Calculated properties

Task: estimate the r2SCANh result for W2As2O9 in Cmce, #64.
Answer: net magnetic moment 0.00 μB per atom

Task: estimate the r2SCAN result for Ba2N2Br in C2/c, #15 (remark: the magnetic order is undecided).
Answer: net magnetic moment 0.03 μB per atom

Task: estimate the optB86b-vdW result for ZnSb2F8 in P2_1/c, #14.
Answer: net magnetic moment 0.00 μB per atom

Q: What does HSE06 give for ilmenite-type cadmium metagermanate?
A: The net magnetic moment is 0.00 μB per atom.